Computed values

Te on P's site next to a vacancy of Ga in zinc-blende GaP (F-43m) (charge -2) was studied in r²SCAN (remark: such values missed their lab check, which had only other elements; one k-point can split like atoms by about 0.3 eV), where its initial-state P 2p core-level shift (CLS) in binding energy vs. pristine bulk, mean over 3 atoms 2.7 Å from the defect centre equals -1.38 eV, its initial-state Ga 2p core-level shift (CLS) in binding energy vs. pristine bulk, mean over 3 atoms 3.2 Å from the defect centre equals -0.37 eV, its initial-state Ga 2p core-level shift (CLS) in binding energy vs. pristine bulk, mean over 6 atoms 3.9 Å from the defect centre equals -0.71 eV and its initial-state Ga 2p core-level shift (CLS) in binding energy vs. pristine bulk, mean over 3 atoms 4.6 Å from the defect centre equals -0.75 eV.